{"formula": "wet-etch step hydrolysing the Ge-H bond of Ge(SiH3)3-H (SiGe cluster model) with water and assisting H3PO4", "case": "3 extra explicit H2O, [etchant] = 1 M, direct route, no adduct", "xc": "PBE0-D3(BJ)/SMD//B3LYP-D4", "remark": "this method missed its lab check; the change with temperature is unreliable; ωB97M-V's barriers for Ge and SiGe are far above those from measured etch rates", "log10 of the Eyring rate per bond in s⁻¹ (80 °C, 1 mol/L of etchant)": -10.5, "log10 of the Eyring rate per bond in s⁻¹ (160 °C, 1 mol/L of etchant)": -7.8}
{"formula": "aqueous cleavage of the Ge-H bond of GeH2(GeH3)-H (a cluster model of germanium) by acid hydrolysis with H3O⁺", "case": "3 extra explicit H2O, [etchant] = 1 M, direct route, no adduct", "xc": "PBE0-D3(BJ)/SMD//B3LYP-D4", "remark": "this method missed its lab check; the change with temperature is unreliable; ωB97M-V's barriers for Ge and SiGe are far above those from measured etch rates", "log10 of the Eyring rate per bond in s⁻¹ (80 °C, 1 mol/L of etchant)": -9.3, "log10 of the Eyring rate per bond in s⁻¹ (160 °C, 1 mol/L of etchant)": -6.8}
{"formula": "Zr–O scission reaction between HF and a water-solvated zirconium silicate cluster (Zr(OSiH3)2(OH)-OSiH3)", "case": "with 3 extra explicit water molecules and 1 M etchant, route where the new group first attaches to the metal", "xc": "LC-ωPBE-D3(BJ)/SMD//B3LYP-D4", "remark": "this method missed its lab check; the change with temperature is unreliable; the metal has fewer neighbors than in many solids, so may react far more easily than its film; the metal may hold too few waters; ωB97M-V's barriers on metals are below measured ones; forms with a further bridge, which can be much lower, were left out", "log10 of the Eyring rate per bond in s⁻¹ (80 °C, 1 mol/L of etchant)": 4.8}
{"formula": "the aqueous cleavage of the Mo-O bond of MoO2(OH)-OMoO2OH (a cluster model of MoO3) by OH⁻", "case": "3 further explicit waters, etchant at 1 mol/L, hydrolysis", "xc": "r2SCAN-D4/SMD//B3LYP-D4", "remark": "this method missed its lab check; the change with temperature is unreliable; the metal has fewer neighbors than in many solids, so may react far more easily than its film; the metal may hold too few waters; ωB97M-V's barriers on metals are below measured ones; forms with a further bridge, which can be much lower, were left out", "log10 of the Eyring rate per bond in s⁻¹ (80 °C, 1 mol/L of etchant)": 9.4}
{"formula": "the aqueous cleavage of the Zr-O bond of Zr(OH)3-OZr(OH)3 (a cluster model of ZrO2) by HF2⁻", "case": "4 further explicit waters, etchant at 1 mol/L, a path on which the metal first binds the new group", "xc": "PBE0-D3(BJ)/SMD//B3LYP-D4", "remark": "this method missed its lab check; the change with temperature is unreliable; the metal has fewer neighbors than in many solids, so may react far more easily than its film; the metal may hold too few waters; ωB97M-V's barriers on metals are below measured ones; forms with a further bridge, which can be much lower, were left out", "log10 of the Eyring rate per bond in s⁻¹ (80 °C, 1 mol/L of etchant)": 4.8}
{"formula": "the aqueous cleavage of the Si-N bond of Si(OH)3-NHSiH3 (a cluster model of silicon nitride) by HF", "case": "4 further explicit waters, etchant at 1 mol/L, associative path", "xc": "ωB97M-V/C-PCM//B3LYP-D4", "remark": "this method missed its lab check; the change with temperature is unreliable; ωB97M-V's Si-N barriers are far below those from measured etch rates", "log10 of the Eyring rate per bond in s⁻¹ (80 °C, 1 mol/L of etchant)": 3.3}
{"formula": "aqueous reaction of water with Si(NH2)3-N(SiH3)2 (a model cluster for silicon nitride) that breaks the Si–N bond with the help of H2PO4⁻", "case": "explicit solvation by 3 further H2O, 1 mol dm⁻³ etchant, by an associative mechanism", "xc": "LC-ωPBE-D3(BJ)/SMD//B3LYP-D4", "remark": "this method missed its lab check; the change with temperature is unreliable; another of the molecules may react from a side branch more easily; a lower path may exist; ωB97M-V's Si-N barriers are far below those from measured etch rates", "log10 of the Eyring rate per bond in s⁻¹ (80 °C, 1 mol/L of etchant)": 4.6, "log10 of the Eyring rate per bond in s⁻¹ (160 °C, 1 mol/L of etchant)": 4.4}
{"formula": "the aqueous oxidation of the Si-Ge bond of SiH(GeH3)(OH)-GeH3 (a cluster model of SiGe) by peracetic acid with HF", "case": "3 further explicit waters, etchant at 1 mol/L, its parts already together, multistep oxidation", "xc": "PBE0-D3(BJ)/SMD//B3LYP-D4", "remark": "this method missed its lab check; the change with temperature is unreliable; ωB97M-V's barriers for Ge and SiGe are far above those from measured etch rates", "log10 of the Eyring rate per bond in s⁻¹ (80 °C, 1 mol/L of preassociated etchant)": 0.9}
{"formula": "Ti–O scission reaction between HF and a water-solvated titanium silicate cluster (TiF3-OSi(OH)3)", "case": "with 3 extra explicit water molecules and 1 M etchant, route where the new group first attaches to the metal", "xc": "r2SCAN-D4/SMD//B3LYP-D4", "remark": "this method missed its lab check; the change with temperature is unreliable; the metal has fewer neighbors than in many solids, so may react far more easily than its film; the metal may hold too few waters; ωB97M-V's barriers on metals are below measured ones; forms with a further bridge, which can be much lower, were left out", "log10 of the Eyring rate per bond in s⁻¹ (80 °C, 1 mol/L of etchant)": 7.3}
{"formula": "rupture of the Si–Si bond in SiH(SiH3)F-SiH3 (a cluster representing silicon) by hydrolysis in aqueous medium with NH3 as promoter", "case": "explicit solvation by 3 further H2O, 1 mol dm⁻³ etchant, by an associative mechanism", "xc": "LC-ωPBE-D3(BJ)/SMD//B3LYP-D4", "remark": "this method missed its lab check; the change with temperature is unreliable", "log10 of the Eyring rate per bond in s⁻¹ (80 °C, 1 mol/L of etchant)": 2.2}
{"formula": "Ga–N bond cleavage in Ga(OH)2(H2O)-NHGa(OH)2(H2O) (a cluster model of GaN) by H2SO4 in aqueous solution", "case": "via initial addition of the incoming ligand to the metal, 1 M etchant as a preformed complex, 3 added explicit waters", "xc": "PBE0-D3(BJ)/SMD//B3LYP-D4", "remark": "this method missed its lab check; the change with temperature is unreliable; the metal has fewer neighbors than in many solids, so may react far more easily than its film; the metal may hold too few waters; ωB97M-V's barriers on metals are below measured ones; forms with a further bridge, which can be much lower, were left out", "log10 of the Eyring rate per bond in s⁻¹ (80 °C, 1 mol/L of preassociated etchant)": 2.7, "log10 of the Eyring rate per bond in s⁻¹ (160 °C, 1 mol/L of preassociated etchant)": 4.7}
{"formula": "the aqueous cleavage of the Si-Sb bond of SiH2(OH)-SbH2 (a cluster model of antimony-doped silicon) by acid hydrolysis with H3O⁺", "case": "3 further explicit waters, etchant at 1 mol/L, associative path", "xc": "r2SCAN-D4/SMD//B3LYP-D4", "remark": "this method missed its lab check; the change with temperature is unreliable; probably too high, as the hydronium must stay beside the bond", "log10 of the Eyring rate per bond in s⁻¹ (80 °C, 1 mol/L of etchant)": -4.4, "log10 of the Eyring rate per bond in s⁻¹ (160 °C, 1 mol/L of etchant)": -2.6}
{"formula": "Si-H bond oxidation of SiH3-H by H2O2 together with F⁻ in water", "case": "3 additional explicit water molecules, 1 M preassociated etchant, stepwise oxidation", "xc": "PBE0-D3(BJ)/SMD//B3LYP-D4", "remark": "this method missed its lab check; the change with temperature is unreliable", "log10 of the Eyring rate per bond in s⁻¹ (80 °C, 1 mol/L of preassociated etchant)": -4.0}
{"formula": "aqueous cleavage of the Si-Si bond of SiH(OH)-SiH2 in the ring SiH(OH)(SiH2)5 (a cluster model of amorphous silicon) by F⁻", "case": "explicit solvation by 3 further H2O, 1 mol dm⁻³ etchant, by an associative mechanism", "xc": "r2SCAN-D4/SMD//B3LYP-D4", "remark": "this method missed its lab check; the change with temperature is unreliable; rough, as its top isn't a saddle", "log10 of the Eyring rate per bond in s⁻¹ (80 °C, 1 mol/L of etchant)": 4.5}
{"formula": "the aqueous cleavage of the Si-O bond of Si(OH)3-OSi(OH)F2 (a cluster model of SiO2) by water (helped by H3PO4)", "case": "3 further explicit waters, etchant at 1 mol/L, associative path", "xc": "PBE0-D3(BJ)/SMD//B3LYP-D4", "remark": "this method missed its lab check; the change with temperature is unreliable", "log10 of the Eyring rate per bond in s⁻¹ (80 °C, 1 mol/L of etchant)": 1.9, "log10 of the Eyring rate per bond in s⁻¹ (160 °C, 1 mol/L of etchant)": 1.7}
{"formula": "the aqueous cleavage of the Si-O bond of Si(OH)3-OAs(OH)2 (a cluster model of arsenic-doped oxide) by HF with H3PO4", "case": "3 further explicit waters, etchant at 1 mol/L, its parts already together, associative path", "xc": "LC-ωPBE-D3(BJ)/SMD//B3LYP-D4", "remark": "this method missed its lab check; the change with temperature is unreliable", "log10 of the Eyring rate per bond in s⁻¹ (80 °C, 1 mol/L of preassociated etchant)": 3.4, "log10 of the Eyring rate per bond in s⁻¹ (160 °C, 1 mol/L of preassociated etchant)": 2.9}
{"formula": "Ti–O bond cleavage in Ti(OH)F2-OTi(OH)3 (a cluster model of TiO2) by OH⁻ in aqueous solution", "case": "microsolvated by 3 additional H2O, c(etchant) = 1 mol/L, bond hydrolysis", "xc": "PBE0-D3(BJ)/SMD//B3LYP-D4", "remark": "this method missed its lab check; the change with temperature is unreliable; the metal has fewer neighbors than in many solids, so may react far more easily than its film; the metal may hold too few waters; ωB97M-V's barriers on metals are below measured ones; forms with a further bridge, which can be much lower, were left out", "log10 of the Eyring rate per bond in s⁻¹ (80 °C, 1 mol/L of etchant)": 6.0}
{"formula": "aqueous cleavage of the Ge-O bond of GeH2(GeH3)-OH (a cluster model of germanium) by acid hydrolysis with H3O⁺", "case": "explicit solvation by 3 further H2O, 1 mol dm⁻³ etchant, by an associative mechanism", "xc": "ωB97M-V/C-PCM//B3LYP-D4", "remark": "this method missed its lab check; the change with temperature is unreliable; rough, as its top isn't a saddle", "log10 of the Eyring rate per bond in s⁻¹ (80 °C, 1 mol/L of etchant)": 5.2, "log10 of the Eyring rate per bond in s⁻¹ (160 °C, 1 mol/L of etchant)": 5.1}
{"formula": "aqueous oxidation of the Si-B bond of SiH2(OH)-BH3⁻ (a cluster model of boron-doped silicon) by H2O2 with F⁻", "case": "one-step oxidation by 1 molar preassociated etchant with 3 added explicit waters", "xc": "r2SCAN-D4/SMD//B3LYP-D4", "remark": "this method missed its lab check; the change with temperature is unreliable; continuum solvation is poor at so high a charge", "log10 of the Eyring rate per bond in s⁻¹ (80 °C, 1 mol/L of preassociated etchant)": -2.8}
{"formula": "F⁻-mediated splitting of Si(OSiH3)2F-OSiH3 (SiO2 model cluster) at its Si–O bond under aqueous conditions", "case": "explicit solvation by 3 further H2O, 1 mol dm⁻³ etchant, by an associative mechanism", "xc": "ωB97M-V/C-PCM//B3LYP-D4", "remark": "this method missed its lab check; the change with temperature is unreliable; rough, as its top isn't a saddle", "log10 of the Eyring rate per bond in s⁻¹ (80 °C, 1 mol/L of etchant)": 0.0}
{"formula": "HF2⁻-mediated In–O bond cleavage in the In(OH)2(H2O)-OSi(OH)3 cluster model of indium silicate in aqueous solution", "case": "with 3 extra explicit water molecules and 1 M etchant, route where the new group first attaches to the metal", "xc": "PBE0-D3(BJ)/SMD//B3LYP-D4", "remark": "this method missed its lab check; the change with temperature is unreliable; the metal has fewer neighbors than in many solids, so may react far more easily than its film; the metal may hold too few waters; ωB97M-V's barriers on metals are below measured ones; forms with a further bridge, which can be much lower, were left out", "log10 of the Eyring rate per bond in s⁻¹ (80 °C, 1 mol/L of etchant)": 7.5}
{"formula": "H2O2-mediated cleavage of the Zr–N bond in aqueous solution (O–O bond preserved, oxidised zirconium nitride surface modelled as a Zr(OH)3-NHZr(OH)3 cluster)", "case": "with 3 extra explicit water molecules and 1 M etchant, route where the new group first attaches to the metal", "xc": "r2SCAN-D4/SMD//B3LYP-D4", "remark": "this method missed its lab check; the change with temperature is unreliable; the metal has fewer neighbors than in many solids, so may react far more easily than its film; the metal may hold too few waters; ωB97M-V's barriers on metals are below measured ones; forms with a further bridge, which can be much lower, were left out", "log10 of the Eyring rate per bond in s⁻¹ (80 °C, 1 mol/L of etchant)": 5.1}
{"formula": "H3O⁺-assisted cleavage of the Si–N bond of Si(NHSiH3)3-NH2 (a Si3N4 model cluster) by H3PO4 in water", "case": "with 3 extra water molecules treated explicitly, 1 mol L⁻¹ preassembled etchant, via an associative pathway", "xc": "PBE0-D3(BJ)/SMD//B3LYP-D4", "remark": "this method missed its lab check; the change with temperature is unreliable; ωB97M-V's Si-N barriers are far below those from measured etch rates", "log10 of the Eyring rate per bond in s⁻¹ (160 °C, 1 mol/L of preassociated etchant)": 9.7}
{"formula": "aqueous cleavage of the Zn-O bond of Zn(OH)(H2O)2-OIn(OH)2(H2O) (a cluster model of an oxide of In, Ga, Zn or Sn, such as IGZO or ITO) by HF with H3O⁺", "case": "via initial addition of the incoming ligand to the metal, 1 M etchant as a preformed complex, 3 added explicit waters", "xc": "ωB97M-V/C-PCM//B3LYP-D4", "remark": "this method missed its lab check; the change with temperature is unreliable; the metal has fewer neighbors than in many solids, so may react far more easily than its film; the metal may hold too few waters; ωB97M-V's barriers on metals are below measured ones; forms with a further bridge, which can be much lower, were left out", "log10 of the Eyring rate per bond in s⁻¹ (80 °C, 1 mol/L of preassociated etchant)": 7.1}